## 4H-SiC, complex formed by N in an interstitial position and N in an interstitial position (N_i–N_i), 4H polytype, charge 0, on the C site with 4 Si at 1.89 Å, atom: N with 1 C at 1.43 Å and 2 Si at 1.65 to 1.70 Å, part of the defect
PBEsol ΔSCF on r2SCAN geometries results
remark: such values missed their lab check
N 1s XPS chemical shift vs. N on the C site (q = +1): -2.03 eV

## H-passivated Si0.5Ge0.5(100)-2×1 surface with one H atom per dimer atom, band of the bend of GeH bonded to Ge and two Si (mixed with the bend of GeH bonded to three Si; 2 modes per cell) at the reacting site before the step Si-H* + MoO2Cl2 → Si-MoO2Cl* + HCl, 1.2 nm² per periodic cell
PBEsol results
remark: not checked against measurements; one random arrangement of the alloy; rough, from few k-points
absolute IR intensity A per cell (E ∥ surface, both directions summed): 910 km/mol

## single Cu adatom at a close-packed step on Cu(100) with 50% Sn in the edge row, at every other site
transition-state theory on RPBE with r2SCAN+rVV10's prefactor results
remark: the same calculation in r2SCAN+rVV10 missed its lab check on barriers; the adatom is metastable, as it's lower once it enters or rearranges the surface; the added element's arrangement is assumed; the prefactor is assumed, and may be tenfold off
single-path rate of adatom descent at the step via atomic exchange at 25 °C: 1.8e+08 s⁻¹
single-path rate of adatom descent at the step via atomic exchange at 100 °C: 1.3e+09 s⁻¹
single-path rate of adatom descent at the step via atomic exchange at 250 °C: 1.3e+10 s⁻¹
single-path rate of adatom descent at the step via atomic exchange at 400 °C: 4.5e+10 s⁻¹

## NiAl in Pm-3m, step along [010] on the Al-terminated (100) surface, unreconstructed, one layer high, from the vicinal (301) surface with terraces 8.6 Å wide, second lowest-energy edge termination in PBEsol at midway chemical potentials, whose least coordinated atom is Al with 6 neighbours, with 0.5 more Al atoms per period than the crystal and its terraces would have, mean over the Ni atoms with 13 neighbours within 2.98 Å
PBEsol results
atomic shift from the bulk-truncated position perpendicular to the vicinal plane (positive toward the vacuum): 0.09 Å
average change from bulk in the lengths of bonds to neighboring atoms: 1.1 %
ε_d − E_F (occupied states only): -2.27 eV

## low-density a-InGaZnO4 (ρ = 4.75 g/cm³), Zn atom (neighbours O at 1.88, 1.97 and 1.98 Å; H at 1.74 Å; nearest metal In at 2.99 Å; 1.74 Å from the defect) at an O vacancy holding one H (charge +1; as H on metal; the missing O was bonded to 1 In, 1 Ga and 1 Zn; nearest metals In at 2.0 Å, Zn at 2.0 Å, Ga at 3.4 Å, In at 3.6 Å and Zn at 4.1 Å)
r2SCAN results
remark: such values missed their lab check; a learned potential made the glass
C_Q(⁶⁷Zn): -19.3 MHz
asymmetry parameter of the nuclear quadrupole interaction: 0.84

## gaseous SnH2(NH3), name: amminedihydridotin
binary-encounter-Bethe (BEB) theory on Hartree-Fock orbitals with an ωB97M-V threshold results
remark: not checked against measurements
Maxwellian electron-impact ionization rate coefficient at T_e = 2 eV: 1.1e-15 m³/s
Maxwellian electron-impact ionization rate coefficient at T_e = 3 eV: 5.6e-15 m³/s
Maxwellian electron-impact ionization rate coefficient at T_e = 5 eV: 2.4e-14 m³/s
Maxwellian electron-impact ionization rate coefficient at T_e = 10 eV: 8.9e-14 m³/s

## (001)-oriented silicon (2×1 surface, bare apart from the active site), band of the bend of GeH bonded to three Si (2 modes per cell) at the reacting site before the step Cl* + H* → HCl(g) (at neighbouring atoms of two dimers in one row (Ge-Cl and Ge-H)), 2.4 nm² per periodic cell
rev-vdW-DF2 results
remark: not checked against measurements
IR intensity per cell with the field normal to the surface: 0.0 km/mol

## As substituting for Si at the coincidence interface of Si-terminated CoSi2(111) with two sheets of graphene, one solute atom per 1.10 nm², matched at 3:7 surface cells, rotated by 10.9°, graphene strained by 0.1% and 0.1%
r2SCAN+rVV10 results
remark: not checked against measurements; an idealized interface, with no sites tried inside the graphene
energy to move a solute from a substitutional site in bulk CoSi2 to the CoSi2 fracture surface (negative if bound): -1.40 eV